Relaxed structures from a DFT study of interstitial K at the perfect screw dislocation in Si (Fd-3m)

They can include metastable forms and reference structures, such as a clean host or a free molecule. Learned potentials proposed many of the starting structures, and made any amorphous part.

The defect in the dipole's cell (KSi576, net moment 1 μB), relaxed in r2SCAN:
577
Lattice="20.3435 -18.8596 1.9249 19.8426 18.8596 -1.9245 0 0 15.3992" pbc="T T T"
Si 28.884 9.808 -0.849
Si 13.279 8.956 -0.704
Si 26.644 9.078 -0.661
Si 13.274 6.602 -0.629
Si 26.642 6.727 -0.633
Si 15.504 9.743 -0.567
Si 15.511 12.093 -0.563
Si 17.756 5.862 -0.451
Si 24.429 5.922 -0.456
Si 19.964 9.031 -0.483
Si 22.181 9.845 -0.503
Si 22.182 12.203 -0.479
Si 17.722 12.918 -0.472
Si 24.402 13.018 -0.549
Si 19.971 6.676 -0.42
Si 17.711 15.274 -0.372
Si 17.778 3.509 -0.301
Si 24.461 3.568 -0.293
Si 19.921 16.093 -0.328
Si 22.244 2.757 -0.235
Si 19.866 18.444 -0.106
Si 15.734 0.353 -0.02
Si 22.292 0.403 -0.032
Si 34.566 3.449 0.011
Si 13.57 -0.463 0.054
Si 26.669 -0.376 0.053
Si 5.603 0.447 0.065
Si 28.793 0.524 0.326
Si 5.493 2.789 0.333
Si 24.644 -3.512 0.401
Si 13.502 -2.822 0.367
Si 26.868 -2.708 0.539
Si 7.723 3.509 0.593
Si 11.299 -6.026 0.743
Si 11.315 -3.707 0.657
Si 7.71 5.882 0.692
Si 29.138 -6.676 0.823
Si 9.923 6.649 1.042
Si 9.921 9.013 0.959
Si 9.048 -6.686 1.1
Si 31.355 -5.911 1.144
Si 29.988 6.667 1.12
Si 30.003 9.036 1.061
Si 31.344 -3.536 1.212
Si 12.156 9.758 1.173
Si 12.206 2.671 1.349
Si 14.406 5.835 1.345
Si 27.722 6.029 1.315
Si 25.528 9.86 1.297
Si 25.536 12.224 1.328
Si 14.382 12.895 1.325
Si 33.586 -2.835 1.381
Si 6.76 -2.649 1.385
Si 16.629 6.627 1.446
Si 16.626 8.98 1.378
Si 23.305 9.066 1.409
Si 18.841 9.794 1.436
Si 4.544 -3.479 1.497
Si 14.423 3.478 1.498
Si 27.703 3.719 1.539
Si 21.093 5.895 1.515
Si 23.308 6.708 1.466
Si 18.839 12.149 1.453
Si 21.054 12.961 1.462
Si 10.29 -0.55 1.603
Si 33.516 -0.49 1.568
Si 21.036 15.315 1.574
K 31.422 2.269 1.65
Si 18.901 2.72 1.656
Si 25.533 2.791 1.682
Si 21.105 3.538 1.656
Si 35.725 0.333 1.775
Si 12.408 0.349 1.886
Si 2.208 0.413 1.87
Si 18.985 0.37 1.92
Si 25.503 0.425 1.899
Si 16.779 -0.446 1.963
Si 23.336 -0.393 1.951
Si 6.683 -0.328 2.014
Si 35.591 2.68 2.017
Si 19.206 -16.138 2.105
Si 21.402 -15.312 2.158
Si 21.275 -3.554 2.216
Si 16.828 -2.799 2.191
Si 21.347 -12.959 2.311
Si 19.079 -6.718 2.338
Si 21.299 -5.909 2.348
Si 14.616 -3.604 2.297
Si 23.487 -2.737 2.266
Si 4.375 3.575 2.261
Si 14.624 -13.072 2.433
Si 16.859 -12.253 2.351
Si 23.564 -12.152 2.392
Si 16.856 -9.889 2.418
Si 23.562 -9.796 2.431
Si 19.082 -9.077 2.373
Si 14.624 -5.961 2.428
Si 25.786 -6.635 2.509
Si 10.153 -2.77 2.52
Si 25.781 -8.989 2.569
Si 28.035 -3.501 2.577
Si 8.822 2.869 2.64
Si 12.396 -9.108 2.655
Si 12.408 -6.755 2.652
Si 28.022 -5.869 2.69
Si 8.717 0.566 2.922
Si 28.777 0.575 2.896
Si 11.058 5.845 3.036
Si 28.853 9.892 2.99
Si 32.502 -6.75 3.073
Si 7.921 -5.844 3.069
Si 31.097 5.878 3.059
Si 13.274 8.99 3.148
Si 7.941 -3.48 3.164
Si 30.253 -2.782 3.169
Si 11.065 3.48 3.179
Si 13.281 6.628 3.225
Si 26.633 9.106 3.219
Si 34.719 -3.611 3.324
Si 26.621 6.753 3.279
Si 15.502 9.767 3.275
Si 22.184 9.835 3.343
Si 15.499 12.122 3.273
Si 24.403 13.003 3.286
Si 17.754 5.851 3.396
Si 24.407 5.938 3.404
Si 19.969 6.667 3.425
Si 19.966 9.023 3.363
Si 22.185 12.191 3.365
Si 17.717 12.928 3.374
Si 36.927 -2.796 3.475
Si 3.4 -2.719 3.471
Si 15.562 2.687 3.482
Si 28.743 2.862 3.471
Si 17.776 3.497 3.545
Si 17.702 15.284 3.47
Si 19.913 16.099 3.52
Si 22.192 2.756 3.614
Si 24.379 3.583 3.558
Si 36.887 -0.44 3.678
Si 32.589 0.18 3.662
Si 3.253 -0.379 3.787
Si 26.752 -0.35 3.776
Si 15.607 0.346 3.837
Si 39.093 0.373 3.76
Si 19.851 18.45 3.759
Si 13.382 -0.467 3.934
Si 20.095 -0.42 3.876
Si 5.415 0.44 3.88
Si 22.283 0.404 3.862
Si 17.992 -15.364 4.008
Si 22.515 -16.098 4.06
Si 17.945 -3.588 4.131
Si 20.156 -2.772 4.112
Si 30.418 -0.572 4.085
Si 34.558 3.432 4.072
Si 20.211 -12.196 4.244
Si 13.49 -2.81 4.213
Si 5.492 2.797 4.181
Si 30.816 3.763 4.184
Si 17.986 -13.013 4.25
Si 24.688 -12.933 4.318
Si 20.208 -9.838 4.298
Si 22.433 -9.029 4.341
Si 15.743 -6.753 4.338
Si 22.431 -6.67 4.296
Si 17.962 -5.945 4.258
Si 24.634 -3.497 4.251
Si 15.735 -9.117 4.368
Si 24.655 -5.86 4.391
Si 26.857 -2.68 4.372
Si 13.493 -12.301 4.472
Si 26.909 -12.153 4.495
Si 13.511 -9.93 4.523
Si 26.907 -9.799 4.51
Si 11.257 -3.525 4.467
Si 7.671 3.685 4.479
Si 11.257 -5.897 4.575
Si 32.581 2.311 4.618
Si 7.671 6.003 4.556
Si 29.142 -6.69 4.679
Si 29.135 -9.048 4.755
Si 9.927 9.019 4.81
Si 9.029 -6.62 4.947
Si 9.922 6.662 4.887
Si 29.94 6.832 4.925
Si 29.962 9.152 4.886
Si 31.394 -6.025 4.987
Si 31.416 -3.705 5.043
Si 12.156 9.766 5.049
Si 6.774 -2.689 5.203
Si 12.217 2.642 5.225
Si 14.406 5.823 5.19
Si 27.749 5.931 5.171
Si 16.626 8.98 5.217
Si 25.51 9.893 5.157
Si 25.519 12.244 5.188
Si 14.396 12.865 5.203
Si 4.554 -3.501 5.331
Si 33.636 -2.898 5.278
Si 16.629 6.624 5.29
Si 23.294 6.714 5.327
Si 23.297 9.071 5.266
Si 18.845 9.794 5.28
Si 18.845 12.151 5.293
Si 21.063 12.965 5.305
Si 8.7 0.531 5.44
Si 14.433 3.461 5.35
Si 27.586 3.554 5.377
Si 21.082 5.9 5.37
Si 21.048 15.322 5.412
Si 33.715 -0.565 5.548
Si 18.892 2.723 5.512
Si 25.418 2.782 5.521
Si 21.094 3.545 5.52
Si 6.579 -0.366 5.716
Si 35.847 0.341 5.655
Si 18.968 0.372 5.749
Si 25.664 0.44 5.723
Si 16.779 -0.446 5.767
Si 23.447 -0.389 5.795
Si 2.211 0.412 5.763
Si 19.143 -16.136 5.915
Si 12.305 0.318 5.88
Si 35.715 2.693 5.949
Si 21.363 -15.321 5.981
Si 16.823 -2.795 6.031
Si 14.613 -3.601 6.139
Si 21.281 -3.547 6.069
Si 23.497 -2.731 6.124
Si 4.369 3.575 6.098
Si 21.347 -12.967 6.153
Si 16.856 -12.249 6.216
Si 23.567 -12.159 6.238
Si 19.084 -9.071 6.226
Si 19.082 -6.713 6.191
Si 21.303 -5.903 6.199
Si 14.632 -13.071 6.333
Si 16.861 -9.885 6.275
Si 23.561 -9.803 6.278
Si 14.627 -5.955 6.266
Si 8.834 2.753 6.346
Si 25.789 -9.018 6.411
Si 12.402 -6.727 6.45
Si 25.786 -6.654 6.352
Si 28.02 -3.493 6.403
Si 12.385 -9.083 6.472
Si 28.012 -5.864 6.534
Si 10.163 -2.882 6.514
Si 30.374 -0.523 6.594
Si 30.792 3.808 6.589
Si 10.27 -0.576 6.782
Si 31.063 6.1 6.816
Si 7.903 -5.836 6.941
Si 30.272 -2.843 6.878
Si 11.041 5.839 6.878
Si 28.853 9.884 6.87
Si 32.504 -6.74 6.969
Si 7.911 -3.477 7.049
Si 11.036 3.472 7.001
Si 13.281 8.953 6.993
Si 26.628 9.105 7.049
Si 13.277 6.6 7.069
Si 26.617 6.757 7.087
Si 15.51 9.734 7.127
Si 15.521 12.081 7.126
Si 34.744 -3.654 7.206
Si 17.756 5.863 7.249
Si 19.965 9.033 7.217
Si 22.182 9.847 7.198
Si 22.183 12.204 7.22
Si 17.729 12.912 7.224
Si 24.402 13.02 7.151
Si 36.94 -2.808 7.338
Si 3.421 -2.72 7.309
Si 32.443 0.403 7.302
Si 15.574 2.696 7.342
Si 28.745 2.855 7.295
Si 24.409 5.935 7.253
Si 19.97 6.677 7.282
Si 17.723 15.267 7.318
Si 17.78 3.511 7.403
Si 24.379 3.581 7.443
Si 19.931 16.088 7.366
Si 22.189 2.759 7.481
Si 36.909 -0.456 7.565
Si 3.388 -0.376 7.641
Si 39.095 0.37 7.633
Si 19.884 18.44 7.582
Si 20.078 -0.416 7.706
Si 15.736 0.355 7.68
Si 22.281 0.405 7.674
Si 13.572 -0.459 7.753
Si 26.679 -0.352 7.754
Si 5.608 0.445 7.758
Si 22.504 -16.093 7.891
Si 18.077 -15.358 7.904
Si 34.513 3.484 7.899
Si 17.94 -3.574 7.978
Si 20.152 -2.765 7.958
Si 28.802 0.573 8.003
Si 32.26 2.697 8.035
Si 5.499 2.788 8.02
Si 18.015 -13.005 8.099
Si 20.229 -12.188 8.089
Si 20.218 -9.833 8.145
Si 22.435 -6.669 8.145
Si 17.962 -5.93 8.106
Si 24.648 -3.506 8.101
Si 13.504 -2.817 8.065
Si 24.69 -12.931 8.173
Si 15.744 -9.085 8.215
Si 22.439 -9.025 8.188
Si 15.742 -6.729 8.187
Si 24.659 -5.865 8.237
Si 26.87 -2.689 8.238
Si 13.496 -12.213 8.318
Si 7.727 3.508 8.286
Si 26.904 -12.131 8.39
Si 13.512 -9.853 8.368
Si 26.906 -9.781 8.385
Si 11.298 -6.016 8.442
Si 11.317 -3.698 8.355
Si 7.711 5.882 8.389
Si 29.144 -6.674 8.521
Si 29.142 -9.038 8.604
Si 9.924 6.647 8.74
Si 9.922 9.01 8.656
Si 9.034 -6.632 8.81
Si 31.361 -5.905 8.842
Si 29.977 6.784 8.802
Si 29.992 9.12 8.759
Si 31.365 -3.528 8.906
Si 12.157 9.753 8.87
Si 12.205 2.672 9.05
Si 14.406 5.834 9.045
Si 27.734 6.047 9.009
Si 25.521 9.872 9.01
Si 25.532 12.235 9.037
Si 14.394 12.866 9.017
Si 33.61 -2.827 9.087
Si 6.761 -2.651 9.085
Si 16.63 6.626 9.148
Si 16.627 8.978 9.079
Si 23.3 9.073 9.116
Si 18.842 9.794 9.137
Si 4.544 -3.478 9.196
Si 33.521 -0.479 9.245
Si 14.423 3.478 9.2
Si 27.69 3.73 9.187
Si 21.088 5.898 9.222
Si 23.302 6.716 9.178
Si 18.841 12.148 9.153
Si 21.056 12.961 9.164
Si 10.289 -0.548 9.302
Si 21.038 15.314 9.275
Si 18.892 2.723 9.37
Si 25.525 2.805 9.364
Si 21.091 3.543 9.381
Si 35.742 0.34 9.473
Si 12.409 0.349 9.586
Si 2.223 0.411 9.563
Si 18.986 0.374 9.624
Si 25.507 0.438 9.597
Si 16.78 -0.441 9.665
Si 23.341 -0.386 9.651
Si 6.682 -0.328 9.713
Si 35.765 2.7 9.702
Si 19.235 -16.135 9.773
Si 21.423 -15.308 9.837
Si 21.279 -3.548 9.914
Si 16.831 -2.793 9.892
Si 4.392 3.575 9.95
Si 21.356 -12.956 10.003
Si 16.881 -12.226 10.05
Si 19.086 -6.708 10.036
Si 21.305 -5.901 10.046
Si 14.619 -3.594 9.996
Si 23.49 -2.73 9.964
Si 23.57 -12.149 10.087
Si 16.87 -9.868 10.117
Si 23.565 -9.792 10.128
Si 19.093 -9.064 10.071
Si 14.63 -5.947 10.127
Si 14.657 -13.028 10.154
Si 25.79 -6.631 10.206
Si 10.152 -2.766 10.222
Si 25.784 -8.986 10.266
Si 28.044 -3.496 10.269
Si 8.817 2.869 10.339
Si 12.402 -9.077 10.356
Si 12.412 -6.732 10.353
Si 28.027 -5.866 10.386
Si 31.197 3.49 10.378
Si 28.811 0.584 10.524
Si 8.715 0.566 10.623
Si 31.16 5.856 10.584
Si 11.056 5.844 10.736
Si 28.856 9.899 10.71
Si 32.506 -6.756 10.767
Si 7.916 -5.826 10.789
Si 13.273 8.988 10.848
Si 7.938 -3.466 10.875
Si 30.266 -2.779 10.859
Si 11.061 3.479 10.878
Si 13.279 6.627 10.925
Si 26.637 9.105 10.923
Si 34.746 -3.65 10.998
Si 28.953 2.872 10.959
Si 26.634 6.749 10.975
Si 15.503 9.76 10.977
Si 15.502 12.113 10.976
Si 24.4 13.006 10.994
Si 17.752 5.852 11.101
Si 24.419 5.94 11.106
Si 19.967 6.669 11.132
Si 19.963 9.025 11.069
Si 22.18 9.838 11.05
Si 22.182 12.194 11.071
Si 17.718 12.925 11.076
Si 36.945 -2.809 11.168
Si 3.401 -2.719 11.173
Si 15.558 2.688 11.188
Si 17.704 15.281 11.173
Si 19.913 16.098 11.224
Si 32.614 0.212 11.31
Si 22.219 2.761 11.325
Si 17.771 3.499 11.256
Si 24.415 3.585 11.266
Si 36.925 -0.453 11.35
Si 39.125 0.368 11.45
Si 3.254 -0.379 11.488
Si 26.789 -0.336 11.456
Si 15.606 0.347 11.54
Si 19.854 18.449 11.464
Si 13.382 -0.465 11.636
Si 20.103 -0.413 11.578
Si 5.416 0.438 11.582
Si 22.292 0.409 11.564
Si 22.54 -16.098 11.739
Si 18.115 -15.344 11.699
Si 30.438 -0.55 11.738
Si 34.775 3.493 11.689
Si 17.951 -3.579 11.831
Si 20.163 -2.764 11.811
Si 18.021 -12.994 11.941
Si 20.237 -12.181 11.941
Si 24.642 -3.491 11.945
Si 13.491 -2.808 11.915
Si 32.7 2.491 11.883
Si 5.487 2.795 11.885
Si 24.691 -12.933 12.015
Si 20.222 -9.825 11.996
Si 22.443 -9.02 12.039
Si 15.753 -6.734 12.037
Si 22.438 -6.662 11.994
Si 17.971 -5.933 11.957
Si 13.533 -12.24 12.143
Si 15.754 -9.091 12.065
Si 24.661 -5.854 12.089
Si 26.864 -2.67 12.057
Si 26.911 -12.153 12.192
Si 13.533 -9.888 12.221
Si 26.907 -9.8 12.207
Si 11.257 -3.52 12.169
Si 7.666 3.684 12.18
Si 11.258 -5.89 12.279
Si 7.668 6.002 12.257
Si 29.141 -6.696 12.374
Si 29.135 -9.052 12.452
Si 30.001 6.7 12.545
Si 9.924 9.018 12.51
Si 9.919 6.662 12.587
Si 29.997 9.056 12.551
Si 9.031 -6.614 12.664
Si 31.394 -6.037 12.681
Si 31.41 -3.72 12.73
Si 12.154 9.764 12.749
Si 27.792 5.902 12.845
Si 33.65 -2.963 12.937
Si 6.771 -2.687 12.914
Si 12.21 2.642 12.926
Si 14.403 5.823 12.892
Si 16.623 8.982 12.923
Si 25.514 9.887 12.86
Si 25.521 12.239 12.892
Si 14.393 12.86 12.903
Si 4.551 -3.498 13.038
Si 27.803 3.525 12.975
Si 16.625 6.626 12.994
Si 23.302 6.711 13.027
Si 23.301 9.068 12.969
Si 18.841 9.796 12.984
Si 18.84 12.153 12.999
Si 21.058 12.967 13.01
Si 33.784 -0.65 13.116
Si 8.697 0.531 13.144
Si 14.425 3.461 13.053
Si 21.088 5.898 13.071
Si 21.043 15.323 13.119
Si 18.903 2.723 13.216
Si 25.567 2.789 13.177
Si 21.111 3.543 13.224
Si 35.889 0.32 13.324
Si 6.576 -0.364 13.423
Si 18.97 0.372 13.45
Si 25.697 0.44 13.404
Si 16.78 -0.445 13.468
Si 23.469 -0.379 13.491
Si 2.212 0.411 13.468
Si 19.237 -16.137 13.595
Si 12.302 0.318 13.581
Si 35.872 2.687 13.567
Si 21.428 -15.316 13.675
Si 16.824 -2.795 13.732
Si 14.614 -3.602 13.841
Si 21.291 -3.538 13.768
Si 23.508 -2.724 13.82
Si 4.369 3.574 13.81
Si 21.361 -12.963 13.852
Si 16.895 -12.22 13.904
Si 23.576 -12.156 13.938
Si 19.1 -9.057 13.925
Si 19.092 -6.701 13.89
Si 21.312 -5.894 13.899
Si 14.68 -13.036 13.994
Si 16.879 -9.863 13.972
Si 23.564 -9.801 13.978
Si 14.628 -5.956 13.967
Si 8.827 2.753 14.049
Si 25.79 -9.02 14.111
Si 25.783 -6.659 14.05
Si 28.006 -3.508 14.091
Si 12.392 -9.084 14.166
Si 12.402 -6.729 14.151
Si 28.008 -5.875 14.23
Si 10.162 -2.883 14.217
Si 30.352 -0.573 14.26
Si 32.667 2.459 14.279
Si 30.758 3.718 14.39
Si 10.268 -0.577 14.484
Si 31.089 5.992 14.477
Si 30.255 -2.881 14.57
Si 11.039 5.84 14.579
Si 32.5 -6.743 14.669
Si 7.907 -5.844 14.654
Si 11.03 3.473 14.703
Si 7.913 -3.481 14.758
Si 34.738 -3.659 14.903
Si 32.512 0.168 14.872
Si 36.934 -2.812 15.04
Si 3.416 -2.718 15.014
Si 15.572 2.694 15.04
Si 28.735 2.804 15.043
Si 36.903 -0.459 15.265
Si 3.381 -0.375 15.349
Si 39.087 0.37 15.337
Si 20.084 -0.416 15.403
Si 22.506 -16.095 15.611
Si 18.188 -15.346 15.567
Si 17.942 -3.577 15.678
Si 20.155 -2.766 15.657
Si 18.026 -13 15.795
Si 20.238 -12.183 15.791
Si 20.222 -9.83 15.846
Si 22.435 -6.67 15.846
Si 17.961 -5.934 15.806
Si 24.689 -12.932 15.877
Si 15.741 -9.096 15.914
Si 22.442 -9.025 15.889
Si 15.74 -6.738 15.888
Si 24.658 -5.87 15.937
Si 13.511 -12.24 15.985
Si 26.903 -12.132 16.093
Si 13.507 -9.874 16.06
Si 26.904 -9.782 16.086
Si 29.139 -9.04 16.305
